Calculations on HgPtAs2 [R3m] with PW91 yield a calculated energy gap of 0.0 eV.
With PBE, we obtain for Al4Se3S [P3m1] a calculated energy gap of 1.2 eV.
Calculations on Rb6PAs [P-6m2] with PBE yield a calculated energy gap of 0.0 eV.
Calculations on WHfN2 [P-6m2] with revPBE yield a calculated energy gap of 0.0 eV.
Calculations on Sn2TiSe6 [P-3m1] with PBE+D3(BJ) yield a calculated energy gap of 0.0 eV.
Calculations on rock-salt MgSe [Fm-3m] with WC yield a calculated energy gap of 1.8 eV. In the lab, MgSe (zincblende, F-43m) shows a band gap of 4.0 eV.
With PBE, we obtain for WVF6Cl2 [Fm-3m] (remark: doubtful: the gap is so narrow that the bands may be crossed or inverted) a calculated energy gap of 0.0 eV.
With r2SCAN, we obtain for SnSi3 [R3m] a calculated energy gap of 0.4 eV.
Calculations on a 2D sheet of Zr2As2ClBr with PBEsol yield a calculated energy gap of 1.1 eV.
Calculations on Pb2ZnS2Se [Cm] with HSE06@PBE yield a calculated energy gap of 1.2 eV.
With PBEsol, we obtain for Cs4Au6S5 [P31m] (+1% uniaxial strain along [0001]) a calculated energy gap of 2.2 eV.
With LDA, we obtain for TiTa2Co9 [P4/mmm] (at 10 GPa) a calculated energy gap of 0.0 eV.